Simulation summary

With GGA-PBEsol, we obtain for sulfur at the coincidence interface joining Rh(111) to bcc Ta(110) (area per solute 0.75 nm², surface cell ratio 6:5, relative rotation 19.5°, residual Ta strain -0.4% / -2.4%) (remark: not checked against measurements; an idealized interface, with no sites tried inside the Ta) a lowest segregation energy, referenced to a substitutional site in bulk Rh (negative values favour segregation) of -1.07 eV.
With HSE06 on r2SCAN+rVV10 geometries, we obtain for GaS (3 ML, AbbA BccB CaaC stacking) (anion positions in capital letters, lowest atomic plane first) (remark: not checked against measurements) a top of the valence band at 0.12 of the distance from Γ to M referred to the vacuum level above of -6.357 eV, a proportion of the valence-band-edge state localised in layer 1 from the bottom of 24 %, a proportion of the valence-band-edge state localised in layer 2 from the bottom of 52 %, a proportion of the valence-band-edge state localised in layer 3 from the bottom of 25 %, a CB edge position (M point) vs. top vacuum level of -3.697 eV and a CBM weight on layer 1 from the bottom of 23 %.
Calculations on the gas-phase dissociative electron attachment e⁻ + tBuCHO → (CH3)3CCO⁻ + H (parent molecule: 2,2-dimethylpropanal) with B2GP-PLYP-D3(BJ)//ωB97X-D3(BJ) (remark: not checked against measurements) yield a thermochemical threshold at 0 K of 3.31 eV.
With r²SCAN, we obtain for Yb-substituted AlN in the layered hexagonal phase, kept flat, with Yb at 33.3% cation-site occupancy (unstressed, disorder represented by a single Al32Yb16N48 quasirandom cell) (remark: not checked against measurements) an energy relative to the wurtzite-type (B4) structure of 188.6 meV per formula unit.
With rev-vdW-DF2, we obtain for Mo(cyclo[CCHCHCHCH])CpCl2 adsorbed on Mo(110) (remark: some starts fell apart, so it may be short-lived) an adsorbate net charge from Bader charge analysis of -2.33 e, an adsorption-induced work function change at a coverage of one adsorbate per 1.75 nm² of -0.65 eV and a highest adsorbate normal-mode frequency (harmonic approximation) of 3121 1/cm.
Calculations on the aqueous reaction Si(NH2)3(NHBH2) + H3PO4 → BH2(NH2) + Si(NH2)3(OP(O)(OH)2) (undissociated molecules at 1 mol/L in pure water, no explicit solvent) with r2SCAN-D4/SMD//B3LYP-D4 (remark: checked against only a few measurements) yield a Gibbs free energy change for the reaction at 25 °C of -97.8 kJ mol⁻¹.
With r2SCAN+rVV10, we obtain for a loss peak (mostly the O-H stretch of OH bonded to Hf) in the infrared difference spectrum (after less before, reacting groups only, field normal to the surface, 20 cm-1 line width) of the step O-H* + SiMe3(NMe2) → O-SiMe3* + HNMe2 on hydroxylated monoclinic HfO2(-111), with 2.3 terminal OH and 2.3 bridging OH per nm² (1.3 nm² cell) (remark: such values missed their lab check in r2SCAN+rVV10; the product may have lower forms) a harm. freq. of 3809 1/cm.
With transition-state theory on rev-vdW-DF2//r2SCAN+rVV10, we obtain for the reaction Si-H* + Hf(MeCp)2Me2 → Si-Hf(MeCp)2Me* + CH4 (Hf(MeCp)2Me2 = dimethylbis(methylcyclopentadienyl)hafnium) on Si(100)-(2×1), with one H on each dimer atom (1.18 nm² cell, gas at 10 Pa) (remark: this method missed its lab check on sticking probabilities; crowded by its periodic images) a log10 of the net turnover frequency in s⁻¹ at 150 °C, neglecting competing reactions of -7.6, a log10 of the net turnover frequency in s⁻¹ at 250 °C, neglecting competing reactions of -6.5, a log10 of the net turnover frequency in s⁻¹ at 350 °C, neglecting competing reactions of -5.8 and a log10 of the net turnover frequency in s⁻¹ at 450 °C, neglecting competing reactions of -5.2.
With RPBE ΔSCF on r2SCAN+rVV10 geometries, we obtain for an N atom (bonded to 2 C and Ti) of intact adsorbed Ti(NMe2)4 on adsorbate-free Ir(111) (adsorbate coverage of 0.98 per nm²) (remark: its lab check passed, but had no case like this; the hole is probably overscreened in this small cell; a charge-transfer final state, so the main line may lie higher) a N 1s core-level binding energy relative to EF (calibrated against one experimental peak) of 397.70 eV.
Calculations on gaseous Al(Me-amd)Cl2 (Me-amd: N,N'-dimethylacetamidinate) with ωB97X-D3(BJ) yield a dipole moment μ of 6.82 D.
With GGA-PBEsol, we obtain for Sc/Ta co-doped orthorhombic Pbcn Hf0.5Zr0.5O2 with 3.12% Sc and 3.12% Ta on the cation sites (unstressed, disorder represented by a single Hf15Zr15ScTaO64 quasirandom cell) (remark: not checked against measurements) a total energy relative to the ferroelectric orthorhombic phase (Pca21) of 76.8 meV per formula unit.
With RPBE ΔSCF on r2SCAN+rVV10 geometries, we obtain for a C atom (bonded to 3 H and C; one of 8 alike) of gaseous tetraisopropoxohafnium (Hf(OiPr)4) (isolated molecule) (remark: its lab check passed, but lacked some of these elements) a C 1s ionization potential (IP, relative to vacuum, aligned to one experimental line) of 290.12 eV and a C 1s binding energy shift relative to C bonded to 4 H in gas-phase CH4 of -0.72 eV.
Calculations on gaseous hmds (name: bis(trimethylsilyl)aminyl radical) with PBE0-D3(BJ)//ωB97X-D3(BJ) (remark: this method's mean absolute error is over its lab check's limit) yield an electron affinity E(optimized neutral) − E(optimized anion) of 2.44 eV.
With ωB97M-V//r2SCAN+rVV10, we obtain for the reaction Hf* + F* + CH4(g) → Hf(CH3)* + HF(g) at a top Hf atom (originally bonded to 6 F) on HfF4(100) surface (simulation cell with a 1.52 nm² cross-section parallel to the surface) (remark: not checked against measurements) a reaction energy ΔE for taking up the ligand of 2.26 eV.
With r2SCAN+rVV10, we obtain for pseudomorphic osmium on gold (111) (1-monolayer film) a work function, φ of 5.77 eV, a shortest interfacial bond length to substrate Au of 2.78 Å, an atoms-in-molecules (AIM) charge per atom of the first layer of 0.06 e, a surface-layer spin moment per atom, magnitude, from Hirshfeld analysis of 1.19 μ_B and a d-band center (εd) of the topmost layer relative to EF of -1.09 eV.
With r²SCAN, we obtain for an antimony-on-lanthanum substitution in hexagonal La2O3 (q = -2, 4-fold coordinated O site, host O–La bond lengths 2.37–2.45 Å) (remark: such values missed their lab check) an O 1s XPS binding energy shift from the pristine host (initial-state approximation, one atom 0.9 Å away from the defect center) of 0.02 eV, an O 1s XPS binding energy shift from the pristine host (initial-state approximation, one atom 2.6 Å away from the defect center) of 0.70 eV, an O 1s XPS binding energy shift from the pristine host (initial-state approximation, one atom 3.2 Å away from the defect center) of -0.49 eV, an O 1s XPS binding energy shift from the pristine host (initial-state approximation, one atom 3.3 Å away from the defect center) of -0.05 eV, an O 1s XPS binding energy shift from the pristine host (initial-state approximation, one atom 3.4 Å away from the defect center) of -0.04 eV and an O 1s XPS binding energy shift from the pristine host (initial-state approximation, one atom 3.5 Å away from the defect center) of -0.03 eV.
Calculations on the gas-phase reaction Ge(Me-amd)2 + H2O → Ge(OH)(Me-amd) + HMe-amd (Me-amd: N,N'-dimethylacetamidinato) with transition-state theory on PBE0-D3(BJ) (remark: not checked against measurements; the barrier from the reactants' complex may be much higher) yield a lg(k′/s⁻¹) at 200 °C and 100 Pa coreactant partial pressure, pseudo-first-order of -4.1, a lg(k′/s⁻¹) at 300 °C and 100 Pa coreactant partial pressure, pseudo-first-order of -3.0 and a lg(k′/s⁻¹) at 400 °C and 100 Pa coreactant partial pressure, pseudo-first-order of -2.2.
Calculations on a free-standing (101) film of 8 cation layers cut from polar orthorhombic (Pca21) ZrO2 (polar axis c, with 4 H2O taken up on each face per 37 Å² cell) with r2SCAN+rVV10 (remark: not checked against measurements; includes the effect of the field from its faces' net charge; it may have no barrier to the lower form; only metastable) yield an excess stress per surface in the direction of the 5.06 Å cell edge (positive values tensile) of -1.41 N/m, an excess stress per surface transverse to the 5.06 Å cell edge (positive values tensile) of -0.63 N/m and a magnitude of the excess stress σxy per face (x along the 5.06 Å cell edge) of 0.41 N/m.
Calculations on the reaction O-SiMe3* + H → O-SiMe2(CH2)* + H2 (hydrogen abstraction by a radical; following O-H* + SiMe3(NMe2) → O-SiMe3* + HNMe2; the grafted Si is bonded to one O of the surface) on OH-terminated α-cristobalite SiO2(101), 4.9 single SiOH/nm² (cell cross-section 1.63 nm² parallel to the surface) with RPBE//r2SCAN+rVV10 (remark: not checked against measurements) yield a precursor-state adsorption energy before reaction (negative = bound) of 0.05 eV, a net reaction energy including product desorption, from separated reactants to separated products of -0.18 eV, an energy change from separated reactants to products still adsorbed on the surface of -0.18 eV and a desorption energy of the volatile product of 0.00 eV.
With r²SCAN, we obtain for wurtzite AlN with Ca on 16.7% of the cation sites and V on 8.33% of the cation sites (stress-free, one quasi-random Al36Ca8V4N48 cell, lowest unconstrained path found for polarization reversal in 48 formula units) (remark: not checked against measurements) a polarisation switching barrier of 71.5 meV per formula unit.
Calculations on the aqueous cleavage of the Si-F bond of Si(OSiH3)3-F (a cluster model of fluorinated SiO2) by HO2⁻ (keeping its O-O bond) (associative pathway, 3 additional explicit waters, etchant concentration 1 mol/L) with ωB97M-V/C-PCM//B3LYP-D4 (remark: this method missed its lab check; the change with temperature is unreliable) yield a log10 k (Eyring, per bond, k in s⁻¹, 80 °C, 1 M etchant) of 7.4.
Calculations on an O atom (bonded to 3 Ga; 2.86 Å from the defect) at an O vacancy holding two H (charge +2; as one H on metal and a hydroxyl; the missing O was bonded to 3 Ga; nearest metals Ga at 2.0 Å, Ga at 2.2 Å, Ga at 2.6 Å, Ga at 3.2 Å and Ga at 3.4 Å) in amorphous In-Ga-O with In:Ga = 1:5 with r²SCAN (remark: such values missed their lab check; a learned potential made the glass) yield a ¹⁷O quadrupole coupling constant (C_Q) of 4.19 MHz and an EFG tensor asymmetry of 0.78.
With r²SCAN, we obtain for In at the Σ17 (410)[001] symmetric tilt grain boundary in fcc Cu (most stable site, one solute atom per 0.79 nm²) a distance from the In solute to the nearest Cu atom of 2.68 Å, a net atomic charge of the In solute (Bader) of 0.51 e and a volume of the Voronoi polyhedron around the In solute of 15.5 Å^3.
Calculations on the gas-phase reaction InCl2(dmae) → InCl2 + dmae (dmae: 2-dimethylaminoethoxo) with a collision-limit estimate on ωB97M(2)//PBE0-D3(BJ) (remark: not checked against measurements) yield a maximum possible log10 k∞ at 200 °C, k∞ in s⁻¹ of -23.9, a maximum possible log10 k∞ at 300 °C, k∞ in s⁻¹ of -16.1 and a maximum possible log10 k∞ at 400 °C, k∞ in s⁻¹ of -10.7.